According to HSE06, a C–Si defect pair (C_O–Si_Hf) in monoclinic hafnia (charge +1, spin 1/2, on the O site with 4 Hf at a mean 2.20 Å, about C1 symmetry, nucleus: Hf with 7 O at 2.02 to 2.30 Å, 3.19 Å from the atom with the most spin) (remark: this charge is never the stable one; the isotropic part lacks core polarization) has a hafnium-177 hyperfine interaction tensor eigenvalue closest to zero of 13.4 MHz, an intermediate-magnitude principal value of the ¹⁷⁷Hf hyperfine tensor of 13.8 MHz and a hafnium-177 hyperfine interaction tensor eigenvalue farthest from zero of 16.9 MHz.